Simulation summary

Boltzmann equation in r2SCAN, with Sr's mass set to 40.1 predicts that ordered Sr0.5Ca0.5O [#166] (temperature: 300, grain: 20, mass of: Sr, mass: 40.1) has a directionally averaged κ_L at 300 K from the r2SCAN phonon BTE with one element's mass altered of 13.45 W/mK, a largest principal value of the r2SCAN BTE lattice thermal conductivity tensor at 300 K with the mass of one element artificially altered of 14.32 W/mK, a κ_lat along the lowest-conductivity axis (T = 300 K, BTE, r²SCAN, mass of one atomic species changed) of 13.01 W/mK, a lattice thermal conductivity anisotropy κ_max/κ_min at 300 K with one element's mass changed (BTE, r2SCAN) of 1.10, an orientationally averaged lattice thermal conductivity κ_l at 300 K with monoisotopic elements and mass substitution on one species (Peierls–Boltzmann equation, r2SCAN) of 13.70 W/mK and a mean fractional linewidth ⟨Γ/ω⟩ at T = 300 K from the phonon BTE (r2SCAN, one element assigned a different mass) of 2.03 %.

Boltzmann equation in r2SCAN, with Te's mass set to 72.6 predicts that β-TeO3 (temperature: 300, grain: 20, mass of: Te, mass: 72.6) has a directionally averaged κ_L at 300 K from the r2SCAN phonon BTE with one element's mass altered of 58.39 W/mK, a largest principal value of the r2SCAN BTE lattice thermal conductivity tensor at 300 K with the mass of one element artificially altered of 76.83 W/mK, a κ_lat along the lowest-conductivity axis (T = 300 K, BTE, r²SCAN, mass of one atomic species changed) of 49.17 W/mK, a lattice thermal conductivity anisotropy κ_max/κ_min at 300 K with one element's mass changed (BTE, r2SCAN) of 1.56, an orientationally averaged lattice thermal conductivity κ_l at 300 K with monoisotopic elements and mass substitution on one species (Peierls–Boltzmann equation, r2SCAN) of 59.68 W/mK and a mean fractional linewidth ⟨Γ/ω⟩ at T = 300 K from the phonon BTE (r2SCAN, one element assigned a different mass) of 0.65 %.

Boltzmann equation in r2SCAN, with Ge's mass set to 118.7 predicts that HfGeO4 [#65] (temperature: 300, mass of: Ge, mass: 118.7) has a directionally averaged κ_L at 300 K from the r2SCAN phonon BTE with one element's mass altered of 19.60 W/mK, a largest principal value of the r2SCAN BTE lattice thermal conductivity tensor at 300 K with the mass of one element artificially altered of 23.01 W/mK, a κ_lat along the lowest-conductivity axis (T = 300 K, BTE, r²SCAN, mass of one atomic species changed) of 15.55 W/mK, a lattice thermal conductivity anisotropy κ_max/κ_min at 300 K with one element's mass changed (BTE, r2SCAN) of 1.48, an orientationally averaged lattice thermal conductivity κ_l at 300 K with monoisotopic elements and mass substitution on one species (Peierls–Boltzmann equation, r2SCAN) of 19.86 W/mK and a mean fractional linewidth ⟨Γ/ω⟩ at T = 300 K from the phonon BTE (r2SCAN, one element assigned a different mass) of 1.98 %.

Boltzmann equation in r2SCAN+rVV10, with Mg's mass set to 65.4 gives MgBe3Se4 [#215] (temperature: 300, mass of: Mg, mass: 65.4) a directionally averaged κ_L at 300 K from the r2SCAN phonon BTE with one element's mass altered of 20.28 W/mK, a largest principal value of the r2SCAN BTE lattice thermal conductivity tensor at 300 K with the mass of one element artificially altered of 20.28 W/mK, a κ_lat along the lowest-conductivity axis (T = 300 K, BTE, r²SCAN, mass of one atomic species changed) of 20.28 W/mK, a lattice thermal conductivity anisotropy κ_max/κ_min at 300 K with one element's mass changed (BTE, r2SCAN) of 1.00, an orientationally averaged lattice thermal conductivity κ_l at 300 K with monoisotopic elements and mass substitution on one species (Peierls–Boltzmann equation, r2SCAN) of 21.93 W/mK and a mean fractional linewidth ⟨Γ/ω⟩ at T = 300 K from the phonon BTE (r2SCAN, one element assigned a different mass) of 0.69 %.

Boltzmann equation in r2SCAN, with O's mass set to 8 gives LuHO [#62] (temperature: 300, grain: 20, mass of: O, mass: 8.0) a directionally averaged κ_L at 300 K from the r2SCAN phonon BTE with one element's mass altered of 13.65 W/mK, a largest principal value of the r2SCAN BTE lattice thermal conductivity tensor at 300 K with the mass of one element artificially altered of 15.02 W/mK, a κ_lat along the lowest-conductivity axis (T = 300 K, BTE, r²SCAN, mass of one atomic species changed) of 11.65 W/mK, a lattice thermal conductivity anisotropy κ_max/κ_min at 300 K with one element's mass changed (BTE, r2SCAN) of 1.29, an orientationally averaged lattice thermal conductivity κ_l at 300 K with monoisotopic elements and mass substitution on one species (Peierls–Boltzmann equation, r2SCAN) of 13.66 W/mK and a mean fractional linewidth ⟨Γ/ω⟩ at T = 300 K from the phonon BTE (r2SCAN, one element assigned a different mass) of 1.90 %.

Boltzmann equation in r2SCAN, with Re's mass set to 99 predicts that ReAlGe [#107] (temperature: 300, mass of: Re, mass: 99.0) has a directionally averaged κ_L at 300 K from the r2SCAN phonon BTE with one element's mass altered of 21.95 W/mK, a largest principal value of the r2SCAN BTE lattice thermal conductivity tensor at 300 K with the mass of one element artificially altered of 24.53 W/mK, a κ_lat along the lowest-conductivity axis (T = 300 K, BTE, r²SCAN, mass of one atomic species changed) of 16.80 W/mK, a lattice thermal conductivity anisotropy κ_max/κ_min at 300 K with one element's mass changed (BTE, r2SCAN) of 1.46, an orientationally averaged lattice thermal conductivity κ_l at 300 K with monoisotopic elements and mass substitution on one species (Peierls–Boltzmann equation, r2SCAN) of 23.44 W/mK and a mean fractional linewidth ⟨Γ/ω⟩ at T = 300 K from the phonon BTE (r2SCAN, one element assigned a different mass) of 0.48 %.

Boltzmann equation in r2SCAN, with Al's mass set to 69.7 gives MgGaAlO4 [P4122] (temperature: 300, mass of: Al, mass: 69.7) a directionally averaged κ_L at 300 K from the r2SCAN phonon BTE with one element's mass altered of 32.43 W/mK, a largest principal value of the r2SCAN BTE lattice thermal conductivity tensor at 300 K with the mass of one element artificially altered of 33.65 W/mK, a κ_lat along the lowest-conductivity axis (T = 300 K, BTE, r²SCAN, mass of one atomic species changed) of 31.82 W/mK, a lattice thermal conductivity anisotropy κ_max/κ_min at 300 K with one element's mass changed (BTE, r2SCAN) of 1.06, an orientationally averaged lattice thermal conductivity κ_l at 300 K with monoisotopic elements and mass substitution on one species (Peierls–Boltzmann equation, r2SCAN) of 32.72 W/mK and a mean fractional linewidth ⟨Γ/ω⟩ at T = 300 K from the phonon BTE (r2SCAN, one element assigned a different mass) of 0.81 %.

Boltzmann equation in r2SCAN, with Br's mass set to 126.9 predicts that Cs3SrSiS4Br [#14] (temperature: 300, mass of: Br, mass: 126.9) has a directionally averaged κ_L at 300 K from the r2SCAN phonon BTE with one element's mass altered of 0.22 W/mK, a largest principal value of the r2SCAN BTE lattice thermal conductivity tensor at 300 K with the mass of one element artificially altered of 0.25 W/mK, a κ_lat along the lowest-conductivity axis (T = 300 K, BTE, r²SCAN, mass of one atomic species changed) of 0.16 W/mK, a lattice thermal conductivity anisotropy κ_max/κ_min at 300 K with one element's mass changed (BTE, r2SCAN) of 1.53, an orientationally averaged lattice thermal conductivity κ_l at 300 K with monoisotopic elements and mass substitution on one species (Peierls–Boltzmann equation, r2SCAN) of 0.22 W/mK and a mean fractional linewidth ⟨Γ/ω⟩ at T = 300 K from the phonon BTE (r2SCAN, one element assigned a different mass) of 7.94 %.

Boltzmann equation in r2SCAN+rVV10, with B's mass set to 27 predicts that cubic BAs [#216] (temperature: 300, mass of: B, mass: 27.0) has a directionally averaged κ_L at 300 K from the r2SCAN phonon BTE with one element's mass altered of 214.54 W/mK, a largest principal value of the r2SCAN BTE lattice thermal conductivity tensor at 300 K with the mass of one element artificially altered of 214.54 W/mK, a κ_lat along the lowest-conductivity axis (T = 300 K, BTE, r²SCAN, mass of one atomic species changed) of 214.54 W/mK, a lattice thermal conductivity anisotropy κ_max/κ_min at 300 K with one element's mass changed (BTE, r2SCAN) of 1.00, an orientationally averaged lattice thermal conductivity κ_l at 300 K with monoisotopic elements and mass substitution on one species (Peierls–Boltzmann equation, r2SCAN) of 238.33 W/mK and a mean fractional linewidth ⟨Γ/ω⟩ at T = 300 K from the phonon BTE (r2SCAN, one element assigned a different mass) of 0.18 %.

Boltzmann equation in r2SCAN, with Se's mass set to 32.1 predicts that zinc-blende MgSe [F-43m] (temperature: 300, mass of: Se, mass: 32.1) has a directionally averaged κ_L at 300 K from the r2SCAN phonon BTE with one element's mass altered of 30.96 W/mK, a largest principal value of the r2SCAN BTE lattice thermal conductivity tensor at 300 K with the mass of one element artificially altered of 30.96 W/mK, a κ_lat along the lowest-conductivity axis (T = 300 K, BTE, r²SCAN, mass of one atomic species changed) of 30.96 W/mK, a lattice thermal conductivity anisotropy κ_max/κ_min at 300 K with one element's mass changed (BTE, r2SCAN) of 1.00, an orientationally averaged lattice thermal conductivity κ_l at 300 K with monoisotopic elements and mass substitution on one species (Peierls–Boltzmann equation, r2SCAN) of 32.96 W/mK and a mean fractional linewidth ⟨Γ/ω⟩ at T = 300 K from the phonon BTE (r2SCAN, one element assigned a different mass) of 0.78 %.

Boltzmann equation in r2SCAN, with Cr's mass set to 27 predicts that orthorhombic CrVO4 (temperature: 300, mass of: Cr, mass: 27.0) (remark: without scattering by spins) has a directionally averaged κ_L at 300 K from the r2SCAN phonon BTE with one element's mass altered of 30.53 W/mK, a largest principal value of the r2SCAN BTE lattice thermal conductivity tensor at 300 K with the mass of one element artificially altered of 32.13 W/mK, a κ_lat along the lowest-conductivity axis (T = 300 K, BTE, r²SCAN, mass of one atomic species changed) of 28.70 W/mK, a lattice thermal conductivity anisotropy κ_max/κ_min at 300 K with one element's mass changed (BTE, r2SCAN) of 1.12, an orientationally averaged lattice thermal conductivity κ_l at 300 K with monoisotopic elements and mass substitution on one species (Peierls–Boltzmann equation, r2SCAN) of 30.64 W/mK and a r2SCAN phonon thermal conductivity in the a direction at 300 K from Boltzmann transport theory with one element's mass artificially altered of 30.77 W/mK.

Boltzmann equation in r2SCAN+rVV10, with Se's mass set to 16 gives BeSeO4 [#82] (temperature: 300, mass of: Se, mass: 16.0) a directionally averaged κ_L at 300 K from the r2SCAN phonon BTE with one element's mass altered of 18.73 W/mK, a largest principal value of the r2SCAN BTE lattice thermal conductivity tensor at 300 K with the mass of one element artificially altered of 19.33 W/mK, a κ_lat along the lowest-conductivity axis (T = 300 K, BTE, r²SCAN, mass of one atomic species changed) of 17.53 W/mK, a lattice thermal conductivity anisotropy κ_max/κ_min at 300 K with one element's mass changed (BTE, r2SCAN) of 1.10, an orientationally averaged lattice thermal conductivity κ_l at 300 K with monoisotopic elements and mass substitution on one species (Peierls–Boltzmann equation, r2SCAN) of 18.78 W/mK and a mean fractional linewidth ⟨Γ/ω⟩ at T = 300 K from the phonon BTE (r2SCAN, one element assigned a different mass) of 1.01 %.

Boltzmann equation in r2SCAN+rVV10, with Al's mass set to 120 gives BeAlB [#216] (temperature: 300, grain: 20, mass of: Al, mass: 120.0) (remark: without scattering by electrons) a directionally averaged κ_L at 300 K from the r2SCAN phonon BTE with one element's mass altered of 27.57 W/mK, a largest principal value of the r2SCAN BTE lattice thermal conductivity tensor at 300 K with the mass of one element artificially altered of 27.57 W/mK, a κ_lat along the lowest-conductivity axis (T = 300 K, BTE, r²SCAN, mass of one atomic species changed) of 27.57 W/mK, a lattice thermal conductivity anisotropy κ_max/κ_min at 300 K with one element's mass changed (BTE, r2SCAN) of 1.00, an orientationally averaged lattice thermal conductivity κ_l at 300 K with monoisotopic elements and mass substitution on one species (Peierls–Boltzmann equation, r2SCAN) of 27.64 W/mK and a r2SCAN phonon thermal conductivity in the a direction at 300 K from Boltzmann transport theory with one element's mass artificially altered of 27.57 W/mK.

Boltzmann equation in r2SCAN, with Zn's mass set to 24.3 gives ordered Mg0.75Zn0.25O2 [#148] (temperature: 300, mass of: Zn, mass: 24.3) a directionally averaged κ_L at 300 K from the r2SCAN phonon BTE with one element's mass altered of 29.22 W/mK, a largest principal value of the r2SCAN BTE lattice thermal conductivity tensor at 300 K with the mass of one element artificially altered of 29.81 W/mK, a κ_lat along the lowest-conductivity axis (T = 300 K, BTE, r²SCAN, mass of one atomic species changed) of 28.93 W/mK, a lattice thermal conductivity anisotropy κ_max/κ_min at 300 K with one element's mass changed (BTE, r2SCAN) of 1.03, an orientationally averaged lattice thermal conductivity κ_l at 300 K with monoisotopic elements and mass substitution on one species (Peierls–Boltzmann equation, r2SCAN) of 30.68 W/mK and a mean fractional linewidth ⟨Γ/ω⟩ at T = 300 K from the phonon BTE (r2SCAN, one element assigned a different mass) of 0.90 %.

Boltzmann equation in r2SCAN+rVV10, with Ni's mass set to 106.4 predicts that NiPS [#60] (temperature: 300, mass of: Ni, mass: 106.4) has a directionally averaged κ_L at 300 K from the r2SCAN phonon BTE with one element's mass altered of 17.30 W/mK, a largest principal value of the r2SCAN BTE lattice thermal conductivity tensor at 300 K with the mass of one element artificially altered of 27.01 W/mK, a κ_lat along the lowest-conductivity axis (T = 300 K, BTE, r²SCAN, mass of one atomic species changed) of 1.35 W/mK, a lattice thermal conductivity anisotropy κ_max/κ_min at 300 K with one element's mass changed (BTE, r2SCAN) of 19.97, an orientationally averaged lattice thermal conductivity κ_l at 300 K with monoisotopic elements and mass substitution on one species (Peierls–Boltzmann equation, r2SCAN) of 17.95 W/mK and a mean fractional linewidth ⟨Γ/ω⟩ at T = 300 K from the phonon BTE (r2SCAN, one element assigned a different mass) of 0.61 %.

Boltzmann equation in r2SCAN, with Ti's mass set to 16 predicts that Pt2TiO6 [C2/m] (temperature: 300, mass of: Ti, mass: 16.0) has a directionally averaged κ_L at 300 K from the r2SCAN phonon BTE with one element's mass altered of 26.83 W/mK, a largest principal value of the r2SCAN BTE lattice thermal conductivity tensor at 300 K with the mass of one element artificially altered of 55.83 W/mK, a κ_lat along the lowest-conductivity axis (T = 300 K, BTE, r²SCAN, mass of one atomic species changed) of 8.35 W/mK, a lattice thermal conductivity anisotropy κ_max/κ_min at 300 K with one element's mass changed (BTE, r2SCAN) of 6.69, an orientationally averaged lattice thermal conductivity κ_l at 300 K with monoisotopic elements and mass substitution on one species (Peierls–Boltzmann equation, r2SCAN) of 27.01 W/mK and a mean fractional linewidth ⟨Γ/ω⟩ at T = 300 K from the phonon BTE (r2SCAN, one element assigned a different mass) of 3.35 %.

Boltzmann equation in r2SCAN, with O's mass set to 4 predicts that kyanite (Al2SiO5) [#2] (temperature: 300, mass of: O, mass: 4.0) has a directionally averaged κ_L at 300 K from the r2SCAN phonon BTE with one element's mass altered of 42.09 W/mK, a largest principal value of the r2SCAN BTE lattice thermal conductivity tensor at 300 K with the mass of one element artificially altered of 48.66 W/mK, a κ_lat along the lowest-conductivity axis (T = 300 K, BTE, r²SCAN, mass of one atomic species changed) of 37.99 W/mK, a lattice thermal conductivity anisotropy κ_max/κ_min at 300 K with one element's mass changed (BTE, r2SCAN) of 1.28, an orientationally averaged lattice thermal conductivity κ_l at 300 K with monoisotopic elements and mass substitution on one species (Peierls–Boltzmann equation, r2SCAN) of 42.25 W/mK and a mean fractional linewidth ⟨Γ/ω⟩ at T = 300 K from the phonon BTE (r2SCAN, one element assigned a different mass) of 0.76 %.

Boltzmann equation in r2SCAN, with Ca's mass set to 173.1 gives CaZnGaSi5As2 [#164] (temperature: 300, mass of: Ca, mass: 173.1) a directionally averaged κ_L at 300 K from the r2SCAN phonon BTE with one element's mass altered of 10.80 W/mK, a largest principal value of the r2SCAN BTE lattice thermal conductivity tensor at 300 K with the mass of one element artificially altered of 15.13 W/mK, a κ_lat along the lowest-conductivity axis (T = 300 K, BTE, r²SCAN, mass of one atomic species changed) of 2.16 W/mK, a lattice thermal conductivity anisotropy κ_max/κ_min at 300 K with one element's mass changed (BTE, r2SCAN) of 7.01, an orientationally averaged lattice thermal conductivity κ_l at 300 K with monoisotopic elements and mass substitution on one species (Peierls–Boltzmann equation, r2SCAN) of 11.57 W/mK and a mean fractional linewidth ⟨Γ/ω⟩ at T = 300 K from the phonon BTE (r2SCAN, one element assigned a different mass) of 0.93 %.

Boltzmann equation in r2SCAN+rVV10, with V's mass set to 24.3 gives MgVS2 [#166] (temperature: 300, mass of: V, mass: 24.3) (remark: without scattering by spins) a directionally averaged κ_L at 300 K from the r2SCAN phonon BTE with one element's mass altered of 19.14 W/mK, a largest principal value of the r2SCAN BTE lattice thermal conductivity tensor at 300 K with the mass of one element artificially altered of 19.63 W/mK, a κ_lat along the lowest-conductivity axis (T = 300 K, BTE, r²SCAN, mass of one atomic species changed) of 18.14 W/mK, a lattice thermal conductivity anisotropy κ_max/κ_min at 300 K with one element's mass changed (BTE, r2SCAN) of 1.08, an orientationally averaged lattice thermal conductivity κ_l at 300 K with monoisotopic elements and mass substitution on one species (Peierls–Boltzmann equation, r2SCAN) of 20.00 W/mK and a r2SCAN phonon thermal conductivity in the a direction at 300 K from Boltzmann transport theory with one element's mass artificially altered of 19.63 W/mK.

Boltzmann equation in r2SCAN, with Pt's mass set to 75 predicts that post-perovskite CaPtO3 (temperature: 300, mass of: Pt, mass: 75.0) has a directionally averaged κ_L at 300 K from the r2SCAN phonon BTE with one element's mass altered of 26.42 W/mK, a largest principal value of the r2SCAN BTE lattice thermal conductivity tensor at 300 K with the mass of one element artificially altered of 44.70 W/mK, a κ_lat along the lowest-conductivity axis (T = 300 K, BTE, r²SCAN, mass of one atomic species changed) of 13.62 W/mK, a lattice thermal conductivity anisotropy κ_max/κ_min at 300 K with one element's mass changed (BTE, r2SCAN) of 3.28, an orientationally averaged lattice thermal conductivity κ_l at 300 K with monoisotopic elements and mass substitution on one species (Peierls–Boltzmann equation, r2SCAN) of 26.90 W/mK and a mean fractional linewidth ⟨Γ/ω⟩ at T = 300 K from the phonon BTE (r2SCAN, one element assigned a different mass) of 0.67 %.

Boltzmann equation in r2SCAN, with Ta's mass set to 92.9 gives TaBO4 [#141] (temperature: 300, mass of: Ta, mass: 92.9) a directionally averaged κ_L at 300 K from the r2SCAN phonon BTE with one element's mass altered of 47.42 W/mK, a largest principal value of the r2SCAN BTE lattice thermal conductivity tensor at 300 K with the mass of one element artificially altered of 55.56 W/mK, a κ_lat along the lowest-conductivity axis (T = 300 K, BTE, r²SCAN, mass of one atomic species changed) of 43.34 W/mK, a lattice thermal conductivity anisotropy κ_max/κ_min at 300 K with one element's mass changed (BTE, r2SCAN) of 1.28, an orientationally averaged lattice thermal conductivity κ_l at 300 K with monoisotopic elements and mass substitution on one species (Peierls–Boltzmann equation, r2SCAN) of 47.63 W/mK and a mean fractional linewidth ⟨Γ/ω⟩ at T = 300 K from the phonon BTE (r2SCAN, one element assigned a different mass) of 0.60 %.

Boltzmann equation in r2SCAN+rVV10, with Al's mass set to 9 gives BeAlAsPo [#160] (temperature: 300, mass of: Al, mass: 9.0) a directionally averaged κ_L at 300 K from the r2SCAN phonon BTE with one element's mass altered of 51.26 W/mK, a largest principal value of the r2SCAN BTE lattice thermal conductivity tensor at 300 K with the mass of one element artificially altered of 59.48 W/mK, a κ_lat along the lowest-conductivity axis (T = 300 K, BTE, r²SCAN, mass of one atomic species changed) of 34.84 W/mK, a lattice thermal conductivity anisotropy κ_max/κ_min at 300 K with one element's mass changed (BTE, r2SCAN) of 1.71, an orientationally averaged lattice thermal conductivity κ_l at 300 K with monoisotopic elements and mass substitution on one species (Peierls–Boltzmann equation, r2SCAN) of 51.26 W/mK and a mean fractional linewidth ⟨Γ/ω⟩ at T = 300 K from the phonon BTE (r2SCAN, one element assigned a different mass) of 0.30 %.

Boltzmann equation in r2SCAN, with Zn's mass set to 24.3 predicts that Mg2ZnO3 [#71] (temperature: 300, grain: 20, mass of: Zn, mass: 24.3) has a directionally averaged κ_L at 300 K from the r2SCAN phonon BTE with one element's mass altered of 29.65 W/mK, a largest principal value of the r2SCAN BTE lattice thermal conductivity tensor at 300 K with the mass of one element artificially altered of 32.64 W/mK, a κ_lat along the lowest-conductivity axis (T = 300 K, BTE, r²SCAN, mass of one atomic species changed) of 27.70 W/mK, a lattice thermal conductivity anisotropy κ_max/κ_min at 300 K with one element's mass changed (BTE, r2SCAN) of 1.18, an orientationally averaged lattice thermal conductivity κ_l at 300 K with monoisotopic elements and mass substitution on one species (Peierls–Boltzmann equation, r2SCAN) of 30.98 W/mK and a mean fractional linewidth ⟨Γ/ω⟩ at T = 300 K from the phonon BTE (r2SCAN, one element assigned a different mass) of 1.26 %.

Boltzmann equation in r2SCAN, with Pt's mass set to 75 predicts that CaPt3O6 [#65] (temperature: 300, mass of: Pt, mass: 75.0) has a directionally averaged κ_L at 300 K from the r2SCAN phonon BTE with one element's mass altered of 44.12 W/mK, a largest principal value of the r2SCAN BTE lattice thermal conductivity tensor at 300 K with the mass of one element artificially altered of 52.25 W/mK, a κ_lat along the lowest-conductivity axis (T = 300 K, BTE, r²SCAN, mass of one atomic species changed) of 38.02 W/mK, a lattice thermal conductivity anisotropy κ_max/κ_min at 300 K with one element's mass changed (BTE, r2SCAN) of 1.37, an orientationally averaged lattice thermal conductivity κ_l at 300 K with monoisotopic elements and mass substitution on one species (Peierls–Boltzmann equation, r2SCAN) of 44.63 W/mK and a mean fractional linewidth ⟨Γ/ω⟩ at T = 300 K from the phonon BTE (r2SCAN, one element assigned a different mass) of 0.55 %.